Task: estimate the CCSD(T)//PBE0-D3(BJ) result for the gas-phase reaction BHI2 → BI + HI (remark: not checked against measurements).
Answer: heat of reaction, ΔH, at 298 K 324.2 kJ mol⁻¹

Task: estimate the ωB97M(2)//PBE0-D3(BJ) result for the gas-phase reaction TiCp(OMe)3 + NH3 → TiCp(NH2)(OMe)2 + MeOH (remark: not checked against measurements).
Answer: ΔrH(298 K) 63.9 kJ mol⁻¹

Task: estimate the rev-vdW-DF2//PBE0-D3(BJ) result for the gas-phase reaction Mo(PhMe)2 → Mo(cyclo[C(CH2)CHCHCHCHCH])(PhMe) + H (remark: not checked against measurements).
Answer: heat of reaction, ΔH, at 298 K 357.6 kJ mol⁻¹

Task: estimate the ωB97M-V//PBE0-D3(BJ) result for the gas-phase reaction Rh(C2H4)2(acac) → Rh(C2H4)(acac) + C2H4 (acac: acetylacetonate) (remark: not checked against measurements).
Answer: heat of reaction, ΔH, at 298 K 163.0 kJ mol⁻¹

Q: What does CCSD(T)//ωB97X-D3(BJ) give for the gas-phase reaction H2O + cyclo[OSiH2OSiH2OSiH2OSiH2] → HOSiH2OSiH2OSiH2OSiH2OH (second reactant: a molecular model of a siloxane ring of four Si; surface modeled: silica) (remark: not checked against measurements)?
A: The reaction enthalpy ΔHr (298 K) is -1.3 kJ mol⁻¹.

Q: What does ωB97M-V//ωB97X-D3(BJ) give for gas-phase ligand exchange between MoO2Cl2 and Al(CH3)3 to form MoO2(CH3)Cl and Al(CH3)2Cl (remark: not checked against measurements)?
A: The reaction enthalpy ΔHr (298 K) is -56.8 kJ mol⁻¹, the reaction Gibbs energy ΔrG at 100 °C and 1 bar is -61.2 kJ mol⁻¹, the reaction Gibbs energy ΔrG at 200 °C and 1 bar is -62.7 kJ mol⁻¹, the reaction Gibbs energy ΔrG at 300 °C and 1 bar is -64.3 kJ mol⁻¹ and the reaction Gibbs energy ΔrG at 400 °C and 1 bar is -65.9 kJ mol⁻¹.

Task: estimate the ωB97M-V//PBE0-D3(BJ) result for the gas-phase reaction MoOBr3 → MoOBr2 + Br (remark: not checked against measurements).
Answer: heat of reaction, ΔH, at 298 K 244.7 kJ mol⁻¹

Q: What does r2SCAN-D4//PBE0-D3(BJ) give for the gas-phase reaction Rh(OAc)3 + NH3 → Rh(NH2)(OAc)2 + AcOH (remark: not checked against measurements)?
A: The ΔrH(298 K) is 102.1 kJ mol⁻¹.

Q: What does optB88-vdW//PBE0-D3(BJ) give for the gas-phase reaction Al(C2H5)2(dmap) → Al(CH3N(CH2)CH2CH(CH3)O)(C2H5) + C2H6 (dmap: 1-dimethylamino-2-propoxide) (remark: not checked against measurements)?
A: The heat of reaction, ΔH, at 298 K is 90.1 kJ mol⁻¹.

Task: estimate the ωB97M-V//ωB97X-D3(BJ) result for gas-phase ligand exchange between CuCl and AlH3 to form CuH and AlH2Cl (remark: not checked against measurements).
Answer: reaction enthalpy ΔHr (298 K) -42.8 kJ mol⁻¹, reaction Gibbs energy ΔrG at 100 °C and 1 bar -44.5 kJ mol⁻¹, reaction Gibbs energy ΔrG at 200 °C and 1 bar -45.1 kJ mol⁻¹, reaction Gibbs energy ΔrG at 300 °C and 1 bar -45.6 kJ mol⁻¹ and reaction Gibbs energy ΔrG at 400 °C and 1 bar -46.2 kJ mol⁻¹

Q: What does PW6B95-D3(BJ)//ωB97X-D3(BJ) give for the gas-phase abstraction Ru(C2H5)Cp(CO)2 + H → Ru(CH3CH)Cp(CO)2 + H2 (remark: the same calculation in ωB97M-V missed its lab check on transition metals' reaction enthalpies)?
A: The reaction enthalpy ΔHr (298 K) is -31.7 kJ mol⁻¹.

Q: What does CCSD(T)//PBE0-D3(BJ) give for the gas-phase reaction SnH3(NEtMe) → SnH2 + HNEtMe (remark: not checked against measurements)?
A: The ΔrH(298 K) is 63.0 kJ mol⁻¹.

Q: What does CCSD(T)//PBE0-D3(BJ) give for the gas-phase reaction RuCpEt(CO)2 + NH3 → RuEt(NH2)(CO)2 + CpH (remark: not checked against measurements)?
A: The ΔrH(298 K) is 210.8 kJ mol⁻¹.

Q: What does PBE0-D3(BJ) give for the gas-phase reaction CH3CH(CH3)NCHCH3 → CH3CHNCHCH3 + CH3 (remark: not checked against measurements)?
A: The heat of reaction, ΔH, at 298 K is 300.4 kJ mol⁻¹ and the ΔrS(298 K, 1 bar) is 172 J/(mol K).

Task: estimate the PW6B95-D3(BJ)//ωB97X-D3(BJ) result for the homogeneous gas reaction in which RhCl(CO) oxidatively adds SiH2Cl2 to afford RhH(SiHCl2)Cl(CO) (remark: the same calculation in ωB97M-V missed its lab check on transition metals' reaction enthalpies).
Answer: reaction enthalpy ΔHr (298 K) -179.7 kJ mol⁻¹

Q: What does ωB97M(2)//PBE0-D3(BJ) give for the gas-phase reaction In(iPr-amd)3 + H2O → In(OH)(iPr-amd)2 + HiPr-amd (iPr-amd: N,N'-diisopropylacetamidinato) (remark: not checked against measurements)?
A: The ΔrH(298 K) is 49.1 kJ mol⁻¹.

Task: estimate the CCSD(T)//ωB97X-D3(BJ) result for the gas-phase ligand exchange SiHCl3 + SiH3N(CH3)2 → SiCl3N(CH3)2 + SiH4 (remark: not checked against measurements).
Answer: reaction enthalpy ΔHr (298 K) -32.7 kJ mol⁻¹

Task: estimate the PBE0-D3(BJ)//ωB97X-D3(BJ) result for the gas-phase ligand exchange SnCl2 + AlH3 → SnHCl + AlH2Cl (remark: not checked against measurements).
Answer: reaction enthalpy ΔHr (298 K) -12.9 kJ mol⁻¹

Q: What does PBE0-D3(BJ) give for the gas-phase reaction Al(CH3)ClI → Al(CH3)Cl + I (remark: not checked against measurements)?
A: The heat of reaction, ΔH, at 298 K is 337.8 kJ mol⁻¹ and the ΔrS(298 K, 1 bar) is 120 J/(mol K).

Task: estimate the ωB97M(2)//PBE0-D3(BJ) result for the gas-phase reaction TaO(OiPr)3 → TaO(OH)(OiPr)2 + propene (remark: not checked against measurements).
Answer: ΔrH(298 K) 76.4 kJ mol⁻¹

Task: estimate the ωB97M(2)//PBE0-D3(BJ) result for the gas-phase reaction PtMe2(cod) + H2O → PtMe(OH)(cod) + CH4 (cod: 1,5-cyclooctadiene) (remark: not checked against measurements).
Answer: ΔrH(298 K) -27.4 kJ mol⁻¹

Q: What does r2SCAN+rVV10//PBE0-D3(BJ) give for the gas-phase reaction cyclo[CH(SiI3)CHCHCHCH] → cyclo[C(SiI2)CHCHCHCH] + HI (remark: not checked against measurements)?
A: The heat of reaction, ΔH, at 298 K is 251.8 kJ mol⁻¹.

Q: What does r2SCAN-D4//PBE0-D3(BJ) give for the gas-phase reaction SeH(iBu) → Se + isobutane (remark: not checked against measurements)?
A: The ΔrH(298 K) is 159.2 kJ mol⁻¹.

Task: estimate the PBE0-D3(BJ) result for the gas-phase reaction Cu(hfac)(cod) → Cu(hfac) + cod (cod: 1,5-cyclooctadiene, hfac: hexafluoroacetylacetonate) (remark: not checked against measurements).
Answer: heat of reaction, ΔH, at 298 K 183.1 kJ mol⁻¹ and ΔrS(298 K, 1 bar) 185 J/(mol K)